Simulation summary

Nb₁₀C₇(010) slab (space group C2/m), 15.5 Å thick layer by PBEsol → vacuum work function 3.46 eV
Sc2ZrN3 (space group Immm), (001) surface, 14.3 Å film by MS-B86bl → vacuum work function 1.91 eV
V₂MoO₆(100) slab (space group P4₂/mnm), 9.3 Å thick layer by PBEsol → vacuum work function 5.64 eV
Hf₄CuZn(110) slab (space group P4/mmm), 8.9 Å thick layer by r2SCAN → vacuum work function 4.17 eV
Ba₂LaO₃(001) slab (space group Immm), 11.5 Å thick layer by HSE06 → vacuum work function 2.65 eV
C14 Laves phase ScTc₂(101̄0) slab, 9.0 Å thick layer by HSE06 → vacuum work function 3.56 eV
TiMoC, (110) film, about 8 Å thick, with Zr for the outermost Ti by PBEsol → vacuum work function 3.08 eV
HfZrMo(100) slab (space group I4mm), 5.0 Å thick layer by HSEsol → vacuum work function 3.42 eV
Ti2Ni2GeSi (space group Pmc21), (110) surface, 9.7 Å film by r2SCAN → vacuum work function 5.09 eV
ZrNi₂Si(101̄0) slab (space group P6₃/mmc), 6.8 Å thick layer by r2SCAN+rVV10 → vacuum work function 3.78 eV
PdAgSn2 (space group P-3m1), (10-10) surface, 10.8 Å film by r2SCAN → vacuum work function 4.31 eV
LaCuIn₂(110) slab (space group Cmcm), 8.3 Å thick layer by HSE06 → vacuum work function 4.04 eV
YPt₂Sn, film with its surfaces parallel to the (101̄0) planes, ≈12 Å thick, Pt → Ni substitution at the outermost Pt sites by HISS → vacuum work function 3.39 eV
Au₅CuBi₄, film with its surfaces parallel to the (110) planes, approximately 12 Å thick by HSE06 → vacuum work function 4.37 eV
BaZn (space group P63/mmc), (10-10) surface, 12.0 Å film by HISS → vacuum work function 2.56 eV
Sc₂PtPd, film with its surfaces parallel to the (110) planes, ≈9 Å thick, Pd → Ru substitution at the outermost Pd sites by PBEsol → vacuum work function 3.96 eV